Simulation summary

According to r2SCAN, FePd5Au2 (I4/mmm) has an interband ε2 (0.5 eV) of 98, an interband ε2 (0.75 eV) of 64, an interband ε2 (1 eV) of 45, an interband ε2 (1.25 eV) of 34, an interband ε2 (1.5 eV) of 25 and an interband ε2 (2 eV) of 18. According to r2SCAN+U, ordered Sr0.5Ca0.5MnO3 (I-42m) has a density of 5.20 g/cm³. At the r2SCAN level, Zr9Mo4Rh (P63/mmc) shows a field gradient Vzz (Rh) of 13.2 ×10²¹ V/m² and a field gradient's asymmetry (Rh) of 0.00. According to r2SCAN, V2WB6 (P6/mmm) has an electrons per atom (filled shells, V 3d) of 3.9, a band centre from the Fermi level (filled shells, V 3d) of -3.34 eV, an electrons per atom (filled shells, W 5d) of 4.9, a band centre from the Fermi level (filled shells, W 5d) of -5.20 eV, an electrons per atom (filled shells, B 2p) of 2.6 and a band centre from the Fermi level (filled shells, B 2p) of -6.79 eV.